Within Eliashberg theory (on r2SCAN's linear response, with PBEsol's spin-orbit correction), Y6IrHg5 (Immm) is found to have a Sommerfeld coefficient γ in r2SCAN, with any correction for spin-orbit coupling of 26.89 mJ/(mol K²), a superconducting temperature by anisotropic Eliashberg theory in r2SCAN, with any correction for spin-orbit coupling of 1.2 K, an electron-phonon coupling λ of 0.61, a superconducting temperature by isotropic Eliashberg theory of 1.2 K, a London penetration depth without defects of 76 nm and a coherence length without defects in r2SCAN, with any correction for spin-orbit coupling of 296 nm.